Computed values

WMoSe2Te2 (space group P3m1), -1.5% [11-20] uniaxial strain / RPBE / harmonic average of the effective mass of holes over crystal directions 1.259 m_e
cobalt platinum nickel silicide (Co2PtNiSi4) (space group Pm), -2.4% [010] uniaxial strain / DFT (r2SCAN) / first-shell Ni bond distance (max.) 2.799 Å / average transverse strain 0.929 %